Crystal, Space group, System, Theory, Remark, Result
Pt2Al3, P-3m1, "unsupported nanowire of diameter 0.98 nm with its axis along [2-1-10], made, 20-atom Al12Pt8 repeat unit, axial transport at 300 K", DFT-r2SCAN, not checked against measurements; partly reconstructed from the ideal cut, conductance in the ballistic limit 8.23 G₀; Sharvin conductance per unit cross section GSh/A 0.843 ×10¹⁵ S/m²; ballistic conductance per area normalized to the bulk value 1.74; conductivity normalised by its bulk value at the same constant τ 1.09
"SiO2 (amorphous, surface OH: 4.1 nm⁻²)", -, "band of the bend of OH bonded to Si (mixed with the Si-O stretch of OH bonded to Si; the 2nd highest in wavenumber of 3 such; one mode per cell) at the reacting site before the step (O)2Hf(NEtMe)2* + H2O → (O)2Hf(NEtMe)(OH)* + HNEtMe (earlier: Hf(NEtMe)4 binds at O-H and loses NEtMe as HNEtMe, then the grafted group loses NEtMe as HNEtMe to another O-H), 1.5 nm² per periodic cell", DFT-PBEsol, "such values missed their lab check in r2SCAN+rVV10; one small patch, and a learned potential made the glass", harmonic vibrational wavenumber ν̃ 893 1/cm
six-coordinate site of α-AlF3(01-12), -, "reaction Al(CH3COO)3* → Al vacancy + Al(CH3COO)3(g) at a top Al atom (originally bonded to 6 F), 1.92 nm² slab cell", r2SCAN+rVV10, not checked against measurements; a state may be metastable, E_des of the etch product 6.86 eV
gaseous SiH3(SMe), -, name: (methanethiolato)silane, binary-encounter-Bethe (BEB) theory on Hartree-Fock orbitals with an ωB97M-V threshold, this method missed its lab check, peak value of the total electron ionisation cross-section Q_ion 10.9 Å²
diamond-structure Ge (Fd-3m) in which V replaces 1.56% of the atoms (N_V = 6.8×10²⁰ cm⁻³), -, "neutral dopants arranged periodically, fixed undoped r2SCAN cell, without spin-orbit interaction, Ec evaluated at L", DFT-r2SCAN, the same calculation in HSE06 missed its lab check; the band edge that is followed isn't the host's outermost in this method, "calculated hole-induced band gap change in the pristine host (jellium model, equal carrier density) 0.008 eV"
CoCl adsorbate on the Al/Co-terminated CoAl(110) slab with a pre-existing Co adlayer of 17.6 atoms nm⁻², -, slab cell with a surface area of 0.91 nm², RPBE//rev-vdW-DF2, the same calculation in rev-vdW-DF2 missed its lab check on clean surfaces; may include the slab's own magnetism; an adsorbed state may be short-lived; the program warned about an electronic state, change in adsorption energy relative to the clean surface (positive = weaker binding) 0.18 eV
Al(C2H5)3 adsorbed on Al-terminated θ-CuAl2(001) precovered with 3.3 (Cp) per nm², -, slab cell with a surface area of 1.83 nm², r2SCAN+rVV10//rev-vdW-DF2, the same calculation in rev-vdW-DF2 missed its lab check on clean surfaces; the clean surface's cell may differ in width; it binds differently on the clean surface, change in adsorption energy relative to the clean surface (positive = weaker binding) 0.25 eV
Ga-Zn-O in the amorphous phase (Ga:Zn at. ratio 1:2), -, metal with the most spin at an O vacancy holding one H (charge 0; with one electron trapped on metals), DFT-r2SCAN, not checked against measurements; a learned potential made the glass; the isotropic part lacks core polarization; such forms are almost never the stable ones; some sites may ionize in a larger cell; some sites aren't minima in HSE06, "mean signed A_iso of ⁶⁷Zn over 8 sites where that is Zn 449 MHz; lowest isotropic hyperfine constant a_iso for ⁶⁷Zn of 8 sites where that is Zn 299 MHz; ⁶⁷Zn isotropic hfc, maximum among 8 sites occupied by Zn 697 MHz; scatter (1σ) of the isotropic ⁶⁷Zn hyperfine coupling over 8 sites where that is Zn 169 MHz"